According to harmonic transition-state theory on rev-vdW-DF2, the reaction Ru(C2H5)(CO)* → Ru(C2H5)* + CO* on Ru(0001) (remark: this method missed its lab check on barriers) has a log10 of the forward rate constant in s⁻¹ (200 °C) of 10.2, a log10 of the forward rate constant in s⁻¹ (300 °C) of 10.7, a log10 of the forward rate constant in s⁻¹ (400 °C) of 11.1 and a log10 of the backward rate constant in s⁻¹ (300 °C, per site at unit coverages) of 9.3.